DFT results

When SbSe2 (Pa-3) is calculated with HSE06+D3(BJ), the density of states within about 0.4 eV of the Fermi level is 0.662 states/eV per atom. We ran hybrid DFT (HSE06) on HgSn4PbSe6 (P2/m) and found that its density of states within about 0.4 eV of the Fermi level is 0.139 states/eV per atom. We ran DFT-PBEsol on ordered Ba0.5Sr0.5MgAg (Fmm2) and found that its density of states within about 0.4 eV of the Fermi level is 0.655 states/eV per atom. When SnV3S5Te3 (P3m1) is calculated with r2SCAN+D3(BJ), the density of states within about 0.4 eV of the Fermi level is 0.405 states/eV per atom, the spin polarisation near the Fermi level is 12.36 % and the largest spin moment on one atom is 1.278 μB.